Relaxed structures from a DFT study of Sb on Zn's site in Zn4SeS3 (P-43m)

They can include metastable forms and reference structures, such as a clean host or a free molecule. Learned potentials proposed many of the starting structures, and made any amorphous part.

A periodic cell (S36SbSe12Zn47, charge -2, atomic moments summing to 0.5 μB), relaxed in r2SCAN:
96
Lattice="5.4591 10.9182 5.4591 5.4591 5.4591 -10.9182 -5.4591 10.9182 -5.4591" pbc="T T T"
Sb 2.153 17.246 -14.133
S 2.725 10.966 -13.642
Zn 3.915 18.044 -12.435
Zn 4.06 12.38 -12.306
Zn 4.028 23.224 -12.333
Zn 1.286 14.651 -12.173
Se 5.365 16.484 -10.998
S 2.726 8.21 -10.931
Se -0.02 10.919 -10.897
Se 5.439 10.912 -10.933
Se 0.049 16.344 -10.935
Se 5.45 21.856 -10.907
S 2.692 19.244 -10.778
S 2.699 13.458 -10.689
Zn 4.054 15.001 -9.574
Zn 6.8 17.773 -9.566
Zn 4.059 9.531 -9.5
Zn 6.844 12.28 -9.521
Zn -1.32 14.945 -9.505
Zn 1.414 17.786 -9.507
Zn 6.848 23.278 -9.52
Zn 1.356 12.196 -9.352
Zn 4.061 20.504 -9.435
S 2.745 5.463 -8.188
S 0.022 8.203 -8.185
S 5.398 8.275 -8.166
S -2.739 10.922 -8.172
S 8.174 10.899 -8.184
S 5.448 13.653 -8.209
S 2.743 16.386 -8.178
S 8.129 16.385 -8.236
S 5.468 19.134 -8.167
S 5.342 24.512 -8.215
S 2.716 10.855 -8.096
S -0.003 13.606 -8.126
S 2.676 21.86 -8.134
Zn 4.13 6.877 -6.898
Zn 4.049 12.332 -6.874
Zn 1.39 14.995 -6.859
Zn 6.848 14.967 -6.884
Zn 9.49 17.741 -6.882
Zn 1.398 9.488 -6.772
Zn 6.796 9.514 -6.843
Zn -1.46 12.336 -6.777
Zn 4.073 17.787 -6.85
Zn 1.364 20.417 -6.842
Zn 6.87 20.467 -6.848
Zn 4.003 23.223 -6.824
Se 0.014 5.463 -5.469
S 2.714 13.646 -5.47
S 8.157 13.635 -5.469
S -2.729 13.714 -5.492
Se 0.009 16.414 -5.463
Se 5.473 16.381 -5.452
Se 10.881 16.443 -5.493
S 2.733 19.116 -5.452
S 2.725 2.747 -5.426
S 2.774 8.146 -5.448
Se -0.036 10.885 -5.404
Se 5.431 10.965 -5.43
Zn -1.259 9.179 -4.179
Zn 9.527 15.031 -4.157
Zn 1.558 6.73 -4.08
Zn 4.044 9.532 -4.056
Zn -1.408 14.963 -4.095
Zn 4.056 14.961 -4.082
Zn 1.399 17.788 -4.058
Zn 6.892 17.791 -4.056
Zn 1.387 12.324 -4.035
Zn 6.839 12.336 -4.04
Zn 4.046 20.448 -4.036
S 2.763 16.395 -2.766
S -0.023 2.754 -2.727
S 2.813 5.389 -2.725
S 0.22 7.996 -2.747
S 5.432 8.186 -2.723
S 2.721 10.928 -2.707
S 5.45 13.666 -2.709
S 0.112 13.771 -2.745
S -0.026 19.093 -2.747
S -2.234 9.75 -2.244
Zn 4.086 17.761 -1.451
Zn 1.417 4.058 -1.386
Zn 4.031 6.865 -1.388
Zn 1.332 9.542 -1.394
Zn 4.047 12.333 -1.378
Zn 1.453 15.044 -1.384
Zn 6.88 14.995 -1.4
Zn 1.296 20.491 -1.389
S 2.691 19.049 -0.115
S 2.696 8.194 0.003
Se 5.448 10.926 0.022
S 2.733 13.678 0.02
Zn 4.025 9.51 1.4
Zn 6.848 12.335 1.437
Zn 4.061 15.01 1.417

A periodic cell (S36SbSe12Zn47, atomic moments summing to 0.5 μB), relaxed in r2SCAN:
96
Lattice="5.4591 10.9182 5.4591 5.4591 5.4591 -10.9182 -5.4591 10.9182 -5.4591" pbc="T T T"
Zn 1.355 14.867 -12.264
S 2.741 13.601 -10.894
Se 0.004 16.389 -10.947
S 2.72 19.107 -10.919
Zn 3.947 9.581 -9.566
Zn -1.402 14.981 -9.551
Zn 1.381 12.304 -9.536
Zn 4.056 14.973 -9.533
Zn 1.398 17.775 -9.518
Zn 4.05 20.439 -9.528
S 2.672 10.948 -8.179
S 5.449 13.642 -8.197
S 0.026 13.666 -8.244
S 2.729 16.376 -8.206
S 5.453 19.113 -8.202
S 2.719 21.838 -8.201
S 5.437 24.549 -8.209
S 5.176 8.387 -8
Zn -1.346 12.287 -6.974
Zn 1.368 9.521 -6.861
Zn 4.037 12.323 -6.868
Zn 1.397 14.98 -6.873
Zn 6.849 14.975 -6.874
Zn 4.054 17.777 -6.883
Zn 1.39 20.441 -6.87
Zn 6.848 20.432 -6.877
Zn 4.039 23.232 -6.875
Zn 3.947 6.826 -6.809
Zn 6.853 9.573 -6.817
S -2.536 13.85 -5.747
Se -0.028 10.93 -5.457
S 2.716 13.655 -5.463
S 8.175 13.656 -5.462
Se 0.036 16.422 -5.481
Se 5.448 16.375 -5.477
S 2.737 19.116 -5.486
S 8.165 19.1 -5.479
Se 5.447 21.83 -5.482
S 2.677 8.205 -5.437
Se -5.436 10.945 -5.438
Se 5.438 10.963 -5.424
Zn 1.379 6.845 -4.087
Zn -1.345 9.407 -4.106
Zn 4.044 9.521 -4.066
Zn 1.401 12.316 -4.063
Zn -1.355 15.032 -4.064
Zn 4.049 14.982 -4.068
Zn 9.527 14.996 -4.101
Zn 1.417 17.809 -4.068
Zn 6.84 17.775 -4.071
Zn 4.047 20.439 -4.08
Zn 6.853 12.347 -4.043
Sb -3.668 12.714 -3.674
S 2.738 5.492 -2.79
S 8.165 16.367 -2.752
S 2.706 21.827 -2.752
S 0.024 8.14 -2.72
S 5.454 8.197 -2.745
S 2.713 10.918 -2.732
S 0 13.646 -2.74
S 5.434 13.656 -2.724
S 2.716 16.38 -2.741
S -0.002 19.117 -2.742
S 5.447 19.113 -2.745
S -2.542 10.632 -2.542
Zn 1.354 4.124 -1.513
Zn -1.406 6.836 -1.406
Zn 4.049 6.865 -1.423
Zn 1.386 9.513 -1.407
Zn -1.365 12.321 -1.366
Zn 4.037 12.318 -1.406
Zn 1.391 14.981 -1.409
Zn 6.837 14.979 -1.413
Zn -1.401 17.805 -1.401
Zn 4.043 17.775 -1.425
Zn 1.36 20.454 -1.389
Se -0.001 5.444 -0.001
S 2.721 8.181 -0.011
Se 0.031 10.92 0.029
Se 5.44 10.916 -0.012
S 2.716 13.653 -0.007
S 8.174 13.653 -0.015
Se -0.015 16.377 -0.015
Se 5.432 16.372 -0.015
S 2.711 19.087 -0.021
Zn 1.398 6.861 1.399
Zn 4.044 9.515 1.389
Zn 1.417 12.325 1.417
Zn 6.847 12.317 1.38
Zn 4.041 14.971 1.389
Zn 1.389 17.768 1.39
S 2.729 5.473 2.729
S 2.734 10.92 2.734
S 5.44 13.641 2.707
S 2.722 16.375 2.72
Zn 4.077 12.295 4.077

A periodic cell (S36SbSe12Zn47, charge +2, atomic moments summing to 0.7 μB), relaxed in r2SCAN:
96
Lattice="5.4591 10.9182 5.4591 5.4591 5.4591 -10.9182 -5.4591 10.9182 -5.4591" pbc="T T T"
Zn 1.34 14.878 -12.226
Se 0.011 10.916 -10.914
S 2.754 13.63 -10.896
Se 0.008 16.383 -10.91
S 2.733 19.106 -10.908
Zn 3.964 9.609 -9.585
Zn 1.404 12.315 -9.515
Zn -1.412 14.965 -9.535
Zn 4.065 14.985 -9.497
Zn 1.408 17.777 -9.496
Zn 4.069 20.449 -9.504
S 2.717 10.936 -8.166
S 5.466 13.649 -8.188
S 0.019 13.672 -8.207
S 2.736 16.382 -8.188
S 5.457 19.103 -8.193
S 2.728 21.831 -8.191
S 5.461 24.539 -8.182
S 5.329 8.301 -8.081
Zn -1.308 12.258 -6.955
Zn 1.386 9.508 -6.874
Zn 4.064 12.345 -6.855
Zn 1.417 14.992 -6.857
Zn 6.848 14.978 -6.859
Zn 4.061 17.782 -6.859
Zn 1.391 20.431 -6.874
Zn 6.839 20.438 -6.878
Zn 3.966 6.799 -6.771
Zn 6.916 9.597 -6.776
Zn 4.045 23.202 -6.845
S -2.62 13.76 -5.593
Se 0.008 5.458 -5.454
Se 0.011 10.924 -5.453
S 2.722 13.65 -5.464
S 8.192 13.651 -5.46
Se 0.017 16.403 -5.475
Se 5.449 16.368 -5.47
S 2.723 19.108 -5.473
S 8.169 19.106 -5.46
S 2.714 8.213 -5.443
Se 5.448 10.944 -5.445
Zn 1.407 6.855 -4.06
Zn -1.306 9.419 -4.122
Zn 1.426 12.318 -4.054
Zn 4.049 14.972 -4.072
Zn 1.422 17.782 -4.058
Zn 6.82 17.766 -4.07
Zn 4.063 20.417 -4.09
Zn 4.064 9.534 -4.046
Sb -4.022 12.337 -4.026
Zn 6.865 12.323 -4.041
Zn 9.448 14.905 -3.968
Zn -1.314 15.058 -4.008
S 2.737 21.839 -2.756
S 2.755 5.476 -2.745
S 0.026 8.17 -2.708
S 5.457 8.191 -2.741
S 2.734 10.923 -2.725
S 0.014 13.648 -2.73
S 5.45 13.648 -2.74
S -2.721 16.387 -2.724
S 2.731 16.372 -2.736
S 8.166 16.381 -2.727
S 0.003 19.11 -2.73
S 5.453 19.106 -2.736
S -2.6 10.778 -2.603
Zn 1.336 4.149 -1.498
Zn 1.494 20.363 -1.474
Zn -1.41 6.85 -1.415
Zn 4.067 6.885 -1.399
Zn 1.426 9.524 -1.396
Zn 4.066 12.323 -1.4
Zn 1.419 14.99 -1.393
Zn 6.833 14.958 -1.401
Zn 4.077 17.745 -1.421
Zn -1.378 17.783 -1.38
Zn -1.299 12.377 -1.305
Se 0.008 5.473 0.006
S 2.734 8.188 0.005
Se 0.031 10.899 0.027
Se 5.454 10.908 -0.013
S 2.729 13.643 -0.006
S 8.187 13.646 -0.011
Se 0.003 16.372 0
S 2.741 19.08 -0.003
Zn 1.411 6.876 1.409
Zn 4.064 9.518 1.386
Zn 1.416 12.327 1.412
Zn 6.854 12.307 1.358
Zn 4.045 14.98 1.374
Zn 1.403 17.75 1.399
S 2.739 10.91 2.736
S 5.462 13.647 2.705
S 2.733 16.369 2.728
Zn 3.999 12.395 3.994
Se 5.395 10.84 5.392

A periodic cell (S18SbSe6Zn23, charge -1), relaxed in r2SCAN with forces of up to 0.24 eV/Å left:
48
Lattice="-5.4591 -5.4591 5.4591 -5.4591 5.4591 5.4591 -5.4591 0 -10.9182" pbc="T T T"
Zn -6.921 1.329 -6.844
S -7.961 -2.49 -5.799
Se -5.461 -0.006 -5.454
S -8.24 2.696 -5.495
Zn -9.535 1.404 -4.085
Zn -6.899 -1.449 -3.967
Sb -9.034 -3.626 -3.648
S -2.728 -0.028 -2.769
S -10.936 2.692 -2.783
S -8.201 0.061 -2.728
S -5.421 2.67 -2.746
S -11.174 -2.523 -2.544
Zn -6.939 -3.974 -1.48
Zn -12.307 1.316 -1.499
Zn -9.483 -1.378 -1.393
Zn -4.013 -1.397 -1.398
Zn -6.865 1.425 -1.406
Zn -9.6 3.943 -1.346
S -8.204 -2.713 0.043
Se -10.949 0.016 0.031
Se -5.478 -0.028 -0.032
S -8.204 2.664 0.043
Zn -12.29 -1.526 1.336
Zn -4.077 1.396 1.332
Zn -9.503 -4.096 1.376
Zn -6.87 -1.401 1.409
Zn -9.524 1.361 1.435
Zn -6.857 4.042 1.37
S -2.744 0.023 2.637
S -5.497 -2.743 2.711
S -8.191 -0.026 2.748
S -10.844 2.736 2.748
S -5.485 2.67 2.678
S -13.454 -0.356 2.942
Zn -4.103 -1.353 3.928
Zn -6.864 -4.127 4.049
Zn -4.154 4.026 4.033
Zn -9.569 -1.393 4.053
Zn -6.869 1.386 4.06
S -8.219 -2.742 5.399
Se -10.953 0.017 5.439
Se -5.466 -0.036 5.44
Se -5.537 5.372 5.382
S -8.221 2.679 5.455
Zn -6.966 -1.38 6.796
Zn -9.575 1.382 6.846
Zn -6.872 4.037 6.789
S -8.268 -0.016 8.157

A periodic cell (S18SbSe6Zn23, charge -1), relaxed in r2SCAN with forces of up to 0.15 eV/Å left:
48
Lattice="-5.4591 -5.4591 5.4591 -5.4591 5.4591 5.4591 -5.4591 0 -10.9182" pbc="T T T"
Zn -6.49 1.035 -7.234
S -8.117 -2.619 -5.7
S -8.133 2.596 -5.528
Se -5.427 -0.097 -5.372
Zn -6.958 -1.475 -4.112
Zn -9.486 1.41 -4.12
Sb -9.847 -4.302 -3.416
S -8.183 0.002 -2.755
S -5.386 2.649 -2.76
S -10.879 2.708 -2.795
S -5.515 -2.741 -2.711
S -2.7 -0.043 -2.736
S -11.309 -2.234 -2.475
Zn -12.296 1.438 -1.457
Zn -14.825 -1.464 -1.417
Zn -4.076 -1.422 -1.422
Zn -9.546 -1.262 -1.383
Zn -6.84 1.375 -1.437
Zn -9.539 3.898 -1.283
S -8.225 -2.749 -0.079
Se -5.462 -0.02 -0.024
Se -10.958 0.064 0.068
S -8.155 2.596 0.084
Zn -12.275 -1.57 1.283
Zn -6.911 -1.412 1.337
Zn -4.07 1.422 1.348
Zn -9.465 -4.117 1.369
Zn -6.842 4.017 1.384
Zn -9.556 1.378 1.483
S -2.76 -0.03 2.576
S -5.516 -2.7 2.677
S -8.192 -0.034 2.729
S -5.423 2.732 2.713
S -13.399 -0.421 2.957
Zn -6.843 -4.052 4.021
Zn -9.531 -1.431 4.031
Zn -4.038 -1.373 3.96
Zn -6.833 1.389 4.009
Zn -12.309 1.328 4.053
S -8.18 -2.733 5.42
Se -5.439 0.011 5.386
S -8.21 2.678 5.395
Se -5.454 5.382 5.35
Se -10.895 -0.034 5.471
Zn -6.965 -1.23 6.749
Zn -9.577 1.444 6.84
Zn -6.858 4.005 6.786
S -8.26 0.102 8.154

A periodic cell (S18SbSe6Zn23, charge -1), relaxed in r2SCAN:
48
Lattice="-5.4591 -5.4591 5.4591 -5.4591 5.4591 5.4591 -5.4591 0 -10.9182" pbc="T T T"
Zn -6.862 -1.413 -9.436
Zn -6.896 1.435 -6.879
S -7.964 -2.268 -5.852
Se -5.401 0.067 -5.486
S -8.235 2.701 -5.455
Sb -8.733 -4.337 -4.366
Zn -6.841 -1.29 -4.087
Zn -9.531 1.394 -4.055
S -5.507 -2.751 -2.758
S -5.394 2.643 -2.755
S -11.112 -2.648 -2.705
S -8.197 0.003 -2.73
S -2.702 -0.026 -2.715
S -10.938 2.652 -2.718
Zn -9.558 -1.494 -1.509
Zn -4.09 -1.414 -1.419
Zn -6.869 1.412 -1.412
Zn -12.412 1.275 -1.27
Zn -9.615 3.91 -1.301
S -8.168 -2.74 -0.048
Se -10.807 -0.06 -0.009
Se -5.471 -0.004 -0.019
Se -0.041 -0.009 0.017
S -8.186 2.652 0.087
Zn -12.274 -1.466 1.307
Zn -4.077 1.451 1.334
Zn -9.435 -4.076 1.384
Zn -6.904 -1.384 1.363
Zn -9.522 1.345 1.442
Zn -6.846 4.047 1.393
S -2.765 0.084 2.641
S -5.51 -2.704 2.707
S -5.469 2.716 2.727
S -8.19 -0.016 2.76
S -13.376 -0.46 3.07
Zn -4.183 -1.233 3.935
Zn -9.56 -1.418 4.028
Zn -6.874 -4.03 4.077
Zn -12.31 1.343 4.084
Zn -6.879 1.419 4.071
Zn -4.086 4.064 4.077
S -8.211 -2.693 5.423
Se -10.867 -0.004 5.502
Se -5.521 0.026 5.475
S -8.201 2.76 5.467
Zn -6.939 -1.36 6.898
Zn -9.524 1.442 6.879
S -8.265 0.027 8.194

A periodic cell (S18SbSe6Zn23, atomic moments summing to 0.5 μB), relaxed in r2SCAN:
48
Lattice="-5.4591 -5.4591 5.4591 -5.4591 5.4591 5.4591 -5.4591 0 -10.9182" pbc="T T T"
Zn -6.843 1.445 -6.914
S -7.968 -2.397 -5.817
Se -5.414 0.059 -5.503
S -8.176 2.735 -5.487
Sb -8.971 -4.353 -4.363
Zn -6.814 -1.306 -4.093
Zn -9.48 1.387 -4.121
S -5.496 -2.738 -2.761
S -8.19 0.003 -2.752
S -2.717 -0.022 -2.761
S -10.847 2.74 -2.81
S -10.991 -2.664 -2.747
S -5.383 2.655 -2.737
Zn -9.561 -1.411 -1.454
Zn -12.238 1.406 -1.494
Zn -4.072 -1.409 -1.437
Zn -6.862 1.399 -1.42
Zn -6.809 -4.06 -1.337
Zn -9.561 3.942 -1.291
S -8.179 -2.703 -0.041
Se -10.922 -0.003 -0.012
Se -5.452 -0.001 -0.041
S -8.183 2.646 0.064
Zn -4.053 1.439 1.305
Zn -9.45 -4.065 1.361
Zn -12.23 -1.501 1.378
Zn -6.87 -1.369 1.359
Zn -1.433 -1.42 1.418
Zn -9.537 1.35 1.428
Zn -6.846 4.04 1.382
S -2.722 0.081 2.635
S -5.475 -2.702 2.687
S -8.184 -0.008 2.734
S -5.448 2.703 2.688
S -13.393 -0.348 3.033
Zn -4.125 -1.255 3.917
Zn -6.906 -3.998 3.995
Zn -9.532 -1.394 4.035
Zn -6.86 1.416 4.045
Zn -4.045 4.031 4.004
Se -5.573 5.388 5.339
S -8.179 -2.687 5.416
Se -5.476 0.019 5.438
S -8.203 2.732 5.438
Se -10.869 -0.005 5.498
Zn -6.876 -1.37 6.858
Zn -9.507 1.418 6.868
S -8.195 0.031 8.187

A periodic cell (S18SbSe6Zn23, charge +3), relaxed in HSE06 with forces of up to 0.15 eV/Å left:
48
Lattice="-5.4591 -5.4591 5.4591 -5.4591 5.4591 5.4591 -5.4591 0 -10.9182" pbc="T T T"
Zn -6.944 1.291 -6.783
S -8.159 -2.716 -5.454
Se -10.915 0.025 -5.457
S -8.188 2.727 -5.463
Se -5.451 0.002 -5.444
Sb -9.544 -4.095 -4.088
Zn -9.514 1.392 -4.056
Zn -6.757 -1.314 -3.923
S -10.912 -2.711 -2.705
S -8.174 0.039 -2.725
S -2.718 -0.009 -2.717
S -10.92 2.729 -2.732
S -5.457 2.727 -2.722
Zn -12.241 1.29 -1.489
Zn -4.047 -1.38 -1.381
Zn -6.828 1.412 -1.373
Zn -6.744 -3.929 -1.294
Zn -9.379 -1.312 -1.309
Zn -9.591 3.966 -1.302
S -8.189 -2.736 0.034
Se -10.894 0.008 0.003
Se -5.458 -0.011 -0.002
S -8.169 2.737 -0.002
Zn -12.214 -1.489 1.32
Zn -9.507 -4.06 1.437
Zn -6.854 -1.372 1.405
Zn -9.462 1.401 1.412
Zn -4.114 1.407 1.387
Zn -6.861 4.074 1.402
Zn -1.505 -1.491 1.49
S -5.455 -2.745 2.704
S -8.177 -0.006 2.736
S -2.756 -0.001 2.723
S -10.871 2.728 2.727
S -5.476 2.743 2.738
S -13.617 0.007 2.754
Zn -6.963 -3.942 3.96
Zn -9.52 -1.379 4.038
Zn -4.181 -1.331 3.976
Zn -6.869 1.401 4.046
Zn -3.979 3.97 3.959
Se -10.926 -0.02 5.446
S -8.176 2.731 5.449
Se -5.541 5.388 5.386
S -8.221 -2.738 5.459
Zn -6.946 -1.329 6.736
Zn -9.536 1.404 6.807
S -8.201 -0.003 8.163

A periodic cell (S18SbSe6Zn23, charge +2, net moment 1 μB), relaxed in HSE06 with forces of up to 0.21 eV/Å left:
48
Lattice="-5.4591 -5.4591 5.4591 -5.4591 5.4591 5.4591 -5.4591 0 -10.9182" pbc="T T T"
Zn -6.938 1.34 -6.798
S -8.099 -2.625 -5.571
Se -10.918 0.011 -5.456
Se -5.441 0.019 -5.464
S -8.204 2.73 -5.444
Zn -9.519 1.385 -4.055
Sb -9.486 -4.017 -4.027
Zn -6.782 -1.331 -3.991
S -8.187 0.009 -2.73
S -2.718 -0.01 -2.718
S -10.907 2.733 -2.74
S -5.444 2.702 -2.72
S -11.034 -2.623 -2.636
Zn -12.254 1.339 -1.472
Zn -4.059 -1.385 -1.387
Zn -6.847 1.396 -1.383
Zn -6.781 -3.998 -1.32
Zn -9.456 -1.325 -1.324
Zn -9.558 3.972 -1.313
S -8.195 -2.731 0.007
Se -10.92 0.023 0.023
Se -5.46 -0.006 0.003
S -8.172 2.711 0.022
Zn -9.493 -4.063 1.42
Zn -12.231 -1.486 1.356
Zn -6.874 -1.372 1.395
Zn -9.493 1.401 1.431
Zn -4.099 1.418 1.382
Zn -6.857 4.062 1.407
Zn -1.472 -1.458 1.463
S -5.473 -2.724 2.705
S -8.187 -0.001 2.744
S -2.748 0.02 2.71
S -10.907 2.728 2.734
S -5.466 2.737 2.744
S -13.552 -0.11 2.823
Zn -6.932 -3.973 3.991
Zn -9.526 -1.387 4.044
Zn -4.145 -1.331 3.975
Zn -6.866 1.401 4.058
Se -5.522 5.412 5.404
S -8.214 -2.726 5.454
Se -10.909 -0.017 5.47
S -8.184 2.736 5.454
Zn -6.947 -1.328 6.779
Zn -9.537 1.42 6.834
S -8.21 0.022 8.179
Zn -9.459 -1.456 9.455

A periodic cell (S18SbSe6Zn23, charge +1), relaxed in HSE06:
48
Lattice="-5.4591 -5.4591 5.4591 -5.4591 5.4591 5.4591 -5.4591 0 -10.9182" pbc="T T T"
Zn -6.859 -1.397 -9.467
Zn -6.94 1.358 -6.797
S -8.057 -2.54 -5.714
Se -5.411 0.024 -5.477
Se -10.859 -5.384 -5.402
S -8.211 2.72 -5.425
Zn -6.804 -1.345 -4.069
Zn -9.514 1.371 -4.053
Sb -9.333 -3.883 -3.873
S -10.881 2.725 -2.753
S -5.479 -2.724 -2.722
S -8.193 -0.025 -2.731
S -2.684 -0.015 -2.701
S -5.404 2.657 -2.719
S -11.177 -2.551 -2.596
Zn -12.254 1.369 -1.474
Zn -6.808 -4.083 -1.352
Zn -14.922 -1.396 -1.396
Zn -4.063 -1.388 -1.392
Zn -6.856 1.379 -1.393
Zn -9.539 -1.347 -1.349
Zn -9.528 3.935 -1.298
S -8.198 -2.738 -0.033
Se -10.935 0.031 0.044
Se -5.456 0 0.009
S -8.159 2.671 0.066
Zn -9.45 -4.084 1.412
Zn -12.218 -1.523 1.379
Zn -6.894 -1.379 1.37
Zn -4.089 1.446 1.381
Zn -6.832 4.054 1.413
Zn -9.514 1.394 1.46
S -5.492 -2.708 2.697
S -2.737 0.051 2.68
S -8.182 -0.003 2.751
S -5.439 2.758 2.774
S -13.47 -0.284 2.903
Zn -4.132 -1.306 3.938
Zn -6.871 -4 4.046
Zn -9.53 -1.397 4.042
Zn -6.857 1.413 4.065
S -8.208 -2.718 5.443
Se -10.878 -0.008 5.49
Se -5.466 0.005 5.457
S -8.156 2.77 5.465
Zn -6.979 -1.306 6.798
Zn -9.524 1.46 6.844
S -8.233 0.06 8.191

A periodic cell (S18SbSe6Zn23, net moment 1 μB), relaxed in HSE06 with forces of up to 0.20 eV/Å left:
48
Lattice="-5.4591 -5.4591 5.4591 -5.4591 5.4591 5.4591 -5.4591 0 -10.9182" pbc="T T T"
Zn -6.946 1.346 -6.842
S -8.035 -2.529 -5.719
Se -5.419 0.028 -5.5
S -8.233 2.706 -5.468
Se -10.886 -5.428 -5.433
Zn -6.811 -1.349 -4.067
Zn -9.529 1.382 -4.074
Sb -9.131 -3.687 -3.683
S -10.918 2.708 -2.774
S -5.468 -2.726 -2.724
S -8.2 -0.003 -2.741
S -2.714 -0.029 -2.735
S -5.42 2.659 -2.743
S -11.167 -2.544 -2.587
Zn -12.292 1.352 -1.483
Zn -6.83 -4.074 -1.37
Zn -4.054 -1.402 -1.4
Zn -9.533 -1.349 -1.358
Zn -6.863 1.386 -1.406
Zn -9.56 3.93 -1.341
S -8.197 -2.73 -0.016
Se -10.953 0.032 0.042
Se -5.468 -0.014 -0.012
S -8.185 2.662 0.046
Zn -9.468 -4.09 1.391
Zn -12.264 -1.525 1.35
Zn -6.882 -1.394 1.382
Zn -9.528 1.383 1.449
Zn -4.08 1.419 1.359
Zn -6.851 4.041 1.394
S -5.506 -2.736 2.704
S -8.194 -0.017 2.741
S -2.744 0.017 2.653
S -5.463 2.711 2.724
S -13.468 -0.297 2.91
Zn -4.128 -1.34 3.935
Zn -9.544 -1.411 4.041
Zn -6.84 -4.106 4.072
Zn -6.864 1.395 4.057
Zn -4.113 4.071 4.072
S -8.209 -2.744 5.412
Se -5.471 -0.019 5.448
Se -10.891 -0.015 5.484
S -8.192 2.723 5.451
Zn -6.98 -1.345 6.79
Zn -6.839 4.074 6.807
Zn -9.537 1.427 6.856
S -8.25 0.015 8.183

A periodic cell (S18SbSe6Zn23, charge -1), relaxed in HSE06 with forces of up to 0.12 eV/Å left:
48
Lattice="-5.4591 -5.4591 5.4591 -5.4591 5.4591 5.4591 -5.4591 0 -10.9182" pbc="T T T"
Zn -6.914 1.366 -6.886
S -8.01 -2.536 -5.625
Se -5.397 0.038 -5.536
S -8.246 2.681 -5.509
Zn -6.77 -1.321 -4.057
Zn -9.528 1.392 -4.065
Sb -9.049 -3.779 -3.545
S -2.708 -0.028 -2.766
S -10.963 2.671 -2.764
S -5.375 -2.655 -2.744
S -8.177 0.023 -2.738
S -5.394 2.644 -2.739
S -11.129 -2.489 -2.553
Zn -7.073 -3.811 -1.614
Zn -3.992 -1.388 -1.384
Zn -12.338 1.339 -1.445
Zn -6.848 1.404 -1.401
Zn -9.571 3.877 -1.357
Zn -9.489 -1.334 -1.341
Se -5.452 -0.021 -0.013
S -8.194 -2.65 0.091
Se -10.955 0.025 0.058
S -8.188 2.635 0.059
Zn -12.267 -1.58 1.321
Zn -6.832 4.074 1.33
Zn -9.461 -4.092 1.384
Zn -4.055 1.398 1.353
Zn -6.839 -1.364 1.455
Zn -9.517 1.365 1.469
S -5.47 -2.733 2.739
S -2.732 -0.008 2.663
S -5.477 2.691 2.664
S -8.194 -0.017 2.784
S -13.377 -0.48 2.983
Zn -4.081 -1.367 3.999
Zn -4.154 4.043 4.035
Zn -6.862 -4.104 4.054
Zn -9.602 -1.37 4.087
Zn -6.86 1.418 4.056
S -8.216 -2.723 5.416
Se -5.469 -0.007 5.444
Se -11.018 0.099 5.375
Se -5.518 5.408 5.394
S -8.216 2.68 5.469
Zn -6.957 -1.35 6.806
Zn -9.601 1.368 6.829
Zn -6.853 4.044 6.785
S -8.271 0.005 8.174

A periodic cell (S18SbSe6Zn23, charge -2, net moment 1 μB), relaxed in HSE06:
48
Lattice="-5.4591 -5.4591 5.4591 -5.4591 5.4591 5.4591 -5.4591 0 -10.9182" pbc="T T T"
Zn -6.81 1.444 -7.002
Se -5.41 0.025 -5.574
S -8.253 2.657 -5.597
S -8.211 -2.59 -5.52
Zn -6.864 -1.332 -4.144
Zn -9.535 1.414 -4.086
Sb -8.791 -4.488 -3.198
S -5.381 -2.538 -2.752
S -2.647 0.003 -2.789
S -11.04 2.644 -2.79
S -5.296 2.552 -2.778
S -11.006 -2.534 -2.738
S -8.201 0.039 -2.747
Zn -7.001 -3.706 -1.525
Zn -9.604 -1.302 -1.389
Zn -3.988 -1.297 -1.409
Zn -12.473 1.435 -1.372
Zn -6.875 1.441 -1.425
Zn -9.66 3.748 -1.317
Se -5.452 0.042 -0.011
S -8.218 -2.518 0.097
Se -11.04 0.042 0.062
S -8.233 2.538 0.16
Zn -12.235 -1.708 1.244
Zn -9.387 -4.128 1.289
Zn -1.366 -1.334 1.301
Zn -6.857 4.055 1.294
Zn -4.04 1.446 1.355
Zn -6.858 -1.276 1.468
Zn -9.618 1.333 1.546
S -2.716 0.041 2.641
S -5.466 -2.654 2.711
S -5.473 2.744 2.665
S -8.221 0.019 2.835
S -13.178 -1.068 3.188
Zn -6.842 -4.028 4.037
Zn -4.029 -1.324 4.013
Zn -4.162 4.122 4.042
Zn -9.623 -1.395 4.063
Zn -6.872 1.481 4.056
Se -11.039 0.121 5.345
Se -5.477 -5.377 5.415
S -8.209 -2.67 5.424
Se -5.487 0.042 5.407
S -8.222 2.762 5.452
Zn -6.918 -1.303 6.842
Zn -9.619 1.424 6.799
S -8.298 0.059 8.15

A periodic cell (S18SbSe6Zn23, charge -3), relaxed in HSE06 with forces of up to 0.11 eV/Å left:
48
Lattice="-5.4591 -5.4591 5.4591 -5.4591 5.4591 5.4591 -5.4591 0 -10.9182" pbc="T T T"
Zn -9.494 -1.331 -6.874
Zn -6.825 1.514 -6.947
S -8.249 2.73 -5.555
S -8.239 -2.627 -5.484
Se -5.499 0.086 -5.476
Zn -6.894 -1.365 -4.116
Zn -12.329 -1.32 -4.011
Zn -9.513 1.48 -4.044
S -11.14 2.696 -2.874
S -10.938 -2.623 -2.773
S -2.654 0.011 -2.785
S -5.429 -2.603 -2.746
S -8.181 0.065 -2.745
S -7.83 3.939 -2.013
Zn -10.013 4.437 -1.89
Zn -6.991 -3.901 -1.546
Zn -9.554 -1.349 -1.451
Zn -4.039 -1.303 -1.454
Zn -6.904 1.587 -1.454
Zn -12.413 1.464 -1.328
Se -5.44 0.07 -0.054
S -8.153 -2.582 0.004
Se -10.922 0.036 -0.009
S -8.081 2.438 0.373
Zn -1.468 -1.323 1.217
Zn -9.366 -4.08 1.292
Zn -12.414 -1.385 1.292
Zn -6.841 -1.274 1.396
Zn -4.053 1.426 1.382
Zn -6.83 4.013 1.375
Zn -9.585 1.305 1.572
Sb -14.044 0.629 2.109
S -10.708 -2.827 2.631
S -5.461 -2.649 2.694
S -2.717 0.041 2.681
S -5.407 2.744 2.75
S -8.19 -0.058 2.86
Zn -6.869 -4 4.024
Zn -6.853 1.44 4.043
Zn -9.584 -1.456 4.088
Se -5.515 -5.332 5.424
Se -11.017 0.053 5.375
S -8.266 2.732 5.384
S -8.183 -2.681 5.489
Se -5.466 0.051 5.454
Zn -9.607 1.406 6.801
S -8.265 0.074 8.181
Zn -9.603 -1.293 9.556
